DFT results

Task: estimate the r2SCAN meta-GGA result for LiAcO2 in Cmcm.
Answer: DOS effective mass m_d* of the conduction band 0.59 m0, conduction-band effective DOS at 300 K 1.1e+19 per cm³, energy separation between the two lowest conduction bands 1.97 eV, hole effective mass 1.1 m0, m_dh* 3.4 m0 and effective valence band density of states (300 K) 1.6e+20 per cm³

Q: What does r2SCAN meta-GGA give for CsSrScF6 in Imma?
A: The DOS effective mass m_d* of the conduction band is 2.5 m0, the conduction-band effective DOS at 300 K is 1e+20 per cm³, the energy separation between the two lowest conduction bands is 0.00 eV, the hole effective mass is 7.5 m0, the m_dh* is 14 m0 and the effective valence band density of states (300 K) is 1.3e+21 per cm³.